First-principles data

| crystal | symmetry | functional | hole effective mass mh* harmonically averaged over directions [mₑ] |
|---|---|---|---|
| Pb2ZrTiO6 | R3m | WC | 0.621 |